First-principles data

r²SCAN+rVV10 predicts that the band of the O-H stretch of weakly hydrogen-bonded OH bonded to Si (the lower in wavenumber of 2 such; one mode per cell) at the reacting site before the step O-H* + Hf(NEtMe)4 → O-Hf(NEtMe)3* + HNEtMe on α-cristobalite SiO2(101) with 4.9 single silanols per nm² (1.6 nm² cell) (remark: such values missed their lab check in r2SCAN+rVV10) has a wave number (harmonic) of 3697 cm^-1 and a harmonic vibrational frequency upon H-to-D isotopic substitution of 2693 cm^-1.